half-Heusler TaPtGa
functional: vdW-DF3-opt1
electron band mass: 0.18 m_0

CdHg2ZnS4 [Amm2]
functional: HISS
electron band mass: 0.15 m_0

Rb₂TaSCl₅ [I4mm]
functional: N12
remark: doubtful
electron band mass: 1.94 m_0

Ca3MgAs2N6 [P1]
functional: DFT (r2SCAN)
electron band mass: 0.35 m_0

Rb₂Li₂PbO₄ [C2/m]
functional: TASK
electron band mass: 0.67 m_0

ordered BaTe₀.₆S₀.₂Se₀.₂ [Cm]
functional: DFT-PBEsol
remark: doubtful
electron band mass: 0.38 m_0

Cs2GeS3 [C2/m]
functional: DFT (LDA)
electron band mass: 1.68 m_0

Sc₂AsPSe₆Te₂ [P1]
functional: vdW-DF-cx
electron band mass: 0.44 m_0

BaLa₂ZnTe₅ [I4/mcm]
functional: r2SCAN+D4
electron band mass: 0.41 m_0

In₂AlP₂As [I4̄m2]
functional: DFT (r2SCAN)
electron band mass: 0.11 m_0

La₅YO₉ [P3m1]
functional: TASK
electron band mass: 2.04 m_0

Sr₃La₃P₃Te₂Se [Cm]
functional: optB88-vdW
remark: doubtful
electron band mass: 0.38 m_0